Crystal & Space group & System & Functional & Result \\
\hline
Fe2B & I4/mcm & C substituting for B, 25% C & r²SCAN & density of electronic states g(E) within roughly 0.4 eV on either side of the Fermi level 0.462 states/eV per atom; degree of spin polarisation around E$_{F}$ -33.21 %; total spin magnetic moment of the cell 18.69 μ_B; maximum local spin moment 2.497 μ_B \\
tetragonal Pd$_{5}$CdAs & P4/mmm & - & r²SCAN & density of electronic states g(E) within roughly 0.4 eV on either side of the Fermi level 0.335 states/eV per atom \\
B20 NiSi & P2$_{1}$3 & In$_{Si}$ defect, 12.5% In doping & GGA-PBE & density of electronic states g(E) within roughly 0.4 eV on either side of the Fermi level 0.374 states/eV per atom \\
monoclinic Sn$_{4}$SiGe$_{3}$ & Pm & neutral V$_{Ge}$ defect (site 3 of 3), 32-atom supercell & DFT-LDA & density of electronic states g(E) within roughly 0.4 eV on either side of the Fermi level 0.263 states/eV per atom \\
rhombohedral TiTaC$_{2}$ & R$\bar{3}$m & S$_{C}$ defect, 7.14% S doping & GGA-PBE & density of electronic states g(E) within roughly 0.4 eV on either side of the Fermi level 0.309 states/eV per atom \\
PtNiGe & I-4m2 & Zn substituting for Ni, 20% Zn & GGA-PBE & density of electronic states g(E) within roughly 0.4 eV on either side of the Fermi level 0.379 states/eV per atom \\
tetragonal Hf$_{3}$ZrCN$_{3}$ & I4mm & neutral V$_{Hf}$ defect (next to 2 C and 4 N), 32-atom supercell & vdW-DF2 & density of electronic states g(E) within roughly 0.4 eV on either side of the Fermi level 0.225 states/eV per atom \\
rhombohedral MoIr & R$\bar{3}$m & neutral H$_{i}$ defect, 32-atom supercell & WC & density of electronic states g(E) within roughly 0.4 eV on either side of the Fermi level 0.805 states/eV per atom \\
hexagonal Nb$_{6}$AlSiC$_{4}$ & P$\bar{6}$m2 & Zn$_{Al}$ defect, site fraction 1/4 & GGA-PBE & density of electronic states g(E) within roughly 0.4 eV on either side of the Fermi level 0.374 states/eV per atom \\
BaCaCd4Sb4 & P2/m & Ga substituting for Cd (7-fold site), 25% Ga & PW91+SOC & density of electronic states g(E) within roughly 0.4 eV on either side of the Fermi level 0.208 states/eV per atom \\
δ-MoN & P6$_{3}$mc & - & GGA-PBE & density of electronic states g(E) within roughly 0.4 eV on either side of the Fermi level 0.407 states/eV per atom \\
rhombohedral ScSbSeTe$_{2}$ & R3m & Cl$_{Te}$ defect (next to 3 Sc), 7.14% Cl doping & PBE+D3(BJ) & density of electronic states g(E) within roughly 0.4 eV on either side of the Fermi level 0.175 states/eV per atom \\
trigonal FeCo$_{3}$Pd$_{2}$ & P3m1 & - & GGA-PBEsol & density of electronic states g(E) within roughly 0.4 eV on either side of the Fermi level 1.057 states/eV per atom; degree of spin polarisation around E$_{F}$ -46.17 %; maximum local spin moment 2.834 μ_B \\
orthorhombic TaMoGe2Si2 & Amm2 & - & WC & density of electronic states g(E) within roughly 0.4 eV on either side of the Fermi level 0.307 states/eV per atom \\
tetragonal Ni$_{3}$Fe & I4/mmm & Zn$_{Fe}$ defect, 12.5% Zn doping & GGA-PBE & density of electronic states g(E) within roughly 0.4 eV on either side of the Fermi level 1.017 states/eV per atom; degree of spin polarisation around E$_{F}$ -56.65 %; total spin magnetic moment of the cell 33.15 μ_B; maximum local spin moment 2.820 μ_B \\
SnPtSe4 & P-3m1 & - & r²SCAN & density of electronic states g(E) within roughly 0.4 eV on either side of the Fermi level 0.149 states/eV per atom \\
η-Zr$_{4}$Pd$_{2}$O & - & F$_{O}$ defect, site fraction 1/4 & GGA-PBE & density of electronic states g(E) within roughly 0.4 eV on either side of the Fermi level 1.010 states/eV per atom \\
orthorhombic Cu$_{3}$Al & Pmmn & neutral Cu$_{Al}$ defect, 32-atom supercell & DFT-LDA & density of electronic states g(E) within roughly 0.4 eV on either side of the Fermi level 0.306 states/eV per atom \\
Li3Ga2 & R-3m & neutral C interstitial, 35-atom cell & r²SCAN & density of electronic states g(E) within roughly 0.4 eV on either side of the Fermi level 0.195 states/eV per atom \\
orthorhombic CoPd$_{3}$Si$_{8}$ & Pmmm & - & r²SCAN & density of electronic states g(E) within roughly 0.4 eV on either side of the Fermi level 0.229 states/eV per atom \\
ε-Au$_{3}$In & - & - & MS2 & density of electronic states g(E) within roughly 0.4 eV on either side of the Fermi level 0.306 states/eV per atom \\
orthorhombic TiIrSi$_{2}$ & Pmc2$_{1}$ & neutral V$_{Ir}$ defect, 32-atom supercell & DFT-LDA & density of electronic states g(E) within roughly 0.4 eV on either side of the Fermi level 0.564 states/eV per atom \\
trigonal YPdAl & P31m & Li$_{Pd}$ defect (9-fold site), site fraction 1/9 & GGA-PBE & density of electronic states g(E) within roughly 0.4 eV on either side of the Fermi level 0.676 states/eV per atom \\
monoclinic AgPdZn$_{2}$ & P2/m & - & GGA-PBEsol & density of electronic states g(E) within roughly 0.4 eV on either side of the Fermi level 0.288 states/eV per atom; energy of mixing ΔE$_{mix}$ (reference states: AgZn and PdZn, both in space group R$\bar{3}$m) -13.74 meV atom⁻¹ \\